According to transition-state theory with Eckart tunneling on ωB97M-V//ωB97X-D3(BJ), the gas-phase ligand exchange Rh(CH2CHCH2)3 + Zn(C2H5)2 → Rh(CH2CHCH2)2(C2H5) + Zn(CH2CHCH2)(C2H5) (remark: not checked against measurements; part of the path wasn't followed, so the barrier may be higher; a lower saddle may exist) has a log10 of the reaction probability per collision (100 °C, high-pressure limit) of -12.2, a log10 of the reaction probability per collision (200 °C, high-pressure limit) of -11.2, a log10 of the reaction probability per collision (300 °C, high-pressure limit) of -10.5 and a log10 of the reaction probability per collision (400 °C, high-pressure limit) of -10.0.
At the transition-state theory with Eckart tunneling on ωB97M-V//ωB97X-D3(BJ) level, the gas-phase reaction Si(CH3)2(NH2)2 + NH3 → Si(CH3)(NH2)3 + CH4 (remark: this method missed its lab check on rates) shows a log10 of the reaction probability per collision (100 °C, high-pressure limit) of -29.8, a log10 of the reaction probability per collision (200 °C, high-pressure limit) of -24.7, a log10 of the reaction probability per collision (300 °C, high-pressure limit) of -21.3 and a log10 of the reaction probability per collision (400 °C, high-pressure limit) of -18.9.